Calculated properties

Crystal, Symmetry, Case, Method, Remark, Lowest zone-centre optic mode frequency (negative when imaginary) [cm^-1]
Hf2WMoN4, "P4mm, tetragonal", -, PET-OMat-S (machine-learned potential), -, 71.07
CdGeCl6, -, "sheet, on the lattice of CdSiCl6", PBE, -, 48.06
K2AuAs, "Cmcm, orthorhombic", +1% equibiaxial strain in (001), PBEsol, -, 43.61
WCrO4, "P-42_1m, tetragonal", -, PET-OMat-S (machine-learned potential), doubtful: it relaxed to a cell whose proportions differ from the given one's by over 8%, 136.0
Pb3ZrTi2O9, "Cmm2, orthorhombic", at a pressure of 7.5 GPa, PBE, -, 28.83
HgCd3S2Te2, "P3m1, trigonal", -, Stillinger-Weber (force field), -, 36.47
tin monoxide (SnO), -, "nanosheet, +1% in-plane biaxial strain", PET-OMAD-S (machine-learned potential), -, 107.8
SnPtS4, "C2/m, monoclinic", -, PBE+D3(BJ), -, 94.73
GaAlPAs, "R3m, rhombohedral", "(11-20) in-plane biaxial strain of +1%, no out-of-plane cell relaxation", PBEsol, -, 82.05
Cd2HgS3, Imm2, -2.25% biaxial strain in the (001) plane, PBE, -, 25.60
ZrVN2, "P-3m1, trigonal", -4.5% equibiaxial strain in (0001), SevenNet-l3i5 (machine-learned potential), -, 148.3
Pd2GeSi, "Pmn2_1, orthorhombic", -, SevenNet-l3i5 (machine-learned potential), -, 62.13
Lu, P63/mmc, -, PET-OMAD-S (machine-learned potential), -, 65.37
titanium orthosilicate (TiSiO4), "C2, monoclinic", -, MACE-MPA-0 (machine-learned potential), -, 32.67
Nb2WVO8, "C2/m, monoclinic", -, MACE-MPA-0 (machine-learned potential), not the ground state; doubtful: it relaxed to a cell whose proportions differ from the given one's by over 8%, -111.5
Y2PTe2S, P-3m1, -, SevenNet-0 (machine-learned potential), doubtful: it relaxed to a cell whose proportions differ from the given one's by over 8%, -88.21